{"compound": "rhombohedral Sn2O3 (tin sesquioxide)", "space_group": "#148", "system": "+1.2% isotropic strain within the (0001) plane", "method": "rVV10", "energy relative to the unstrained cell [meV/atom]": 2.516, "mean in-plane stress, positive in tension [GPa]": 1.927}
{"compound": "tetragonal AgAlSe2 (silver aluminium selenide)", "space_group": "#115", "system": "(001) plane strained biaxially by +2.4%, remaining dimensions unchanged", "method": "PBEsol+D3(BJ)", "energy relative to the unstrained cell [meV/atom]": 10.50, "mean in-plane stress, positive in tension [GPa]": 3.001}
{"compound": "rhombohedral HfS2 (hafnium disulphide)", "space_group": "#166", "system": "under uniaxial strain of -1% in the [0001] direction", "method": "vdW-DF-C09", "energy relative to the unstrained cell [meV/atom]": 0.283, "uniaxial stress, positive in tension [GPa]": -0.450}
{"compound": "tetragonal ordered Mg0.5Cd0.5S", "space_group": "#115", "system": "-2.4% isotropic strain within the (001) plane", "method": "PBEsol+D3(BJ)", "energy relative to the unstrained cell [meV/atom]": 3.999, "mean in-plane stress, positive in tension [GPa]": -1.192}
{"compound": "tetragonal ordered AlP0.75As0.25", "space_group": "#115", "system": "under uniaxial strain of +1.6% in the [100] direction", "method": "PET-OMat-S (machine-learned potential)", "energy relative to the unstrained cell [meV/atom]": 1.929, "uniaxial stress, positive in tension [GPa]": 1.807}
{"compound": "zinc-blende mercuric selenide", "space_group": "#216", "system": "under uniaxial strain of -1.5% in the [111] direction", "method": "r²SCAN+rVV10", "energy relative to the unstrained cell [meV/atom]": 1.057, "uniaxial stress, positive in tension [GPa]": -0.770}
{"compound": "titania(B)", "system": "shear strain of +2.25% between the [001] and [010] directions", "method": "LDA", "energy relative to the unstrained cell [meV/atom]": 1.070, "shear stress [GPa]": 1.324}
{"compound": "tetragonal CuInGeS4", "space_group": "#82", "system": "(100) plane strained biaxially by +3%, remaining dimensions unchanged", "method": "GGA-PBEsol", "energy relative to the unstrained cell [meV/atom]": 11.12, "mean in-plane stress, positive in tension [GPa]": 2.580}
{"compound": "BeTe", "space_group": "F-43m", "system": "-1.5% uniaxial strain along [001]", "method": "TM", "energy relative to the unstrained cell [meV/atom]": 1.174, "uniaxial stress, positive in tension [GPa]": -1.120}
{"compound": "trigonal RbAg3Te2", "space_group": "#164", "system": "-0.8% isotropic strain within the (0001) plane", "method": "r²SCAN", "energy relative to the unstrained cell [meV/atom]": 0.361, "mean in-plane stress, positive in tension [GPa]": -0.198}
{"compound": "white tin (tin)", "system": "+1.5% strain along the [100] axis, no transverse cell relaxation", "method": "SevenNet-l3i5 (machine-learned potential)", "energy relative to the unstrained cell [meV/atom]": 1.304, "uniaxial stress, positive in tension [GPa]": 0.947}
{"compound": "MoCr7", "space_group": "I4/mmm", "system": "+2% biaxial strain in the (001) plane, other dimensions held", "method": "MACE-MPA-0 (machine-learned potential)", "energy relative to the unstrained cell [meV/atom]": 17.69, "mean in-plane stress, positive in tension [GPa]": 10.95}
{"compound": "CaPtAs2O8", "space_group": "C2/m", "system": "+1% biaxial strain in the (001) plane", "method": "GGA-PBEsol", "energy relative to the unstrained cell [meV/atom]": 0.911, "mean in-plane stress, positive in tension [GPa]": 1.123}
{"compound": "rhombohedral KNa2Au3P2", "space_group": "#166", "system": "shear strain of +1.5% between the [1-100] and [0001] directions", "method": "rev-vdW-DF2", "energy relative to the unstrained cell [meV/atom]": 0.170, "shear stress [GPa]": 0.279}
{"compound": "orthorhombic Sr2Ru4Ge2AsP", "space_group": "#38", "system": "+2% isotropic strain within the (100) plane", "method": "MACE-MPA-0 (machine-learned potential)", "energy relative to the unstrained cell [meV/atom]": 7.403, "mean in-plane stress, positive in tension [GPa]": 2.929}
{"compound": "orthorhombic ordered Al0.8Ga0.2N", "space_group": "#71", "system": "-3.6% isotropic strain within the (001) plane", "method": "GGA-PBEsol", "energy relative to the unstrained cell [meV/atom]": 48.12, "mean in-plane stress, positive in tension [GPa]": -26.68}